Simulation summary

With PET-OMat-S (machine-learned potential), we obtain for In4Te2SeS (Cm) (-0.75% biaxial strain in the (100) plane) a volume per atom of 30.9 Å^3/atom.
With PBEsol, we obtain for Cs2NiO2 (#139) a volume per atom of 25.4 Å^3/atom.
With PBE, we obtain for SnSi5C4Ge2 (#156) (-1.5% [1-100] uniaxial strain) a DOS near E_F (about ±0.4 eV) of 0.177 states/eV per atom.
With PBE+U, we obtain for Fe3NiCr8O16 (#1) a cell parameter a of 6.034 angstrom, a lattice parameter b of 6.059 angstrom and a cell length c of 8.467 angstrom.